Calculated properties

1. first transition state in the aqueous cleavage of the Si-Si bond of SiF3-Si(SiH3)2GeH3 (a cluster model of SiGe) by water, 3 further explicit waters, in pure water, associative path; at this point: Si-O forms and H transfer: ωB97M-V/SMD//B3LYP-D4 Wiberg bond index (WBI) for the Si-Si bond to the departing group 0.88, net atomic charge of the silicon centre from intrinsic atomic orbitals 1.70 e, intrinsic atomic orbital (IAO) charge of the departing silicon -0.24 e, bond order (Wiberg) of the nascent Si–O bond 0.25